Calculated properties

* AgRuTaO5 in P2/m: DFT-r2SCAN formation energy -1.72 eV per atom
* W3SiN6 in P-6m2: DFT-r2SCAN formation energy -0.63 eV per atom
* Y3Ni6N in P21/m: DFT-r2SCAN formation energy -0.59 eV per atom
* Co3NiSn2 in P-3m1: DFT-r2SCAN formation energy 0.12 eV per atom
* Cu3AsP in P-3m1: r2SCAN+rVV10 formation energy -0.04 eV per atom
* MgSO3·5H2O in Cm: r2SCAN+rVV10 formation energy -1.31 eV per atom
* InSnSiSb in Pc: r2SCAN+rVV10 formation energy -0.02 eV per atom
* Al2GeS in I-42d: HSEsol formation energy -0.48 eV per atom
* MgHg3O4 in P-1: r2SCAN+rVV10 formation energy -1.07 eV per atom
* Pd2S in Pmma: r2SCAN+rVV10 formation energy -0.29 eV per atom
* Ca2La3Fe2Nb2P2N7 in I4/mmm: DFT-r2SCAN formation energy -1.29 eV per atom
* Na2HfS3 in C2/c: DFT-HSE06 formation energy -1.63 eV per atom
* Hf2NbFe in P-3m1: DFT-r2SCAN formation energy -0.04 eV per atom
* Ti4NbMoAl2 in Amm2: DFT-r2SCAN formation energy -0.32 eV per atom
* BeGaSiP3 in P2221: r2SCAN+rVV10 formation energy -0.46 eV per atom
* La4Tc3O10(OH)4 in C2: r2SCAN+rVV10 formation energy -2.39 eV per atom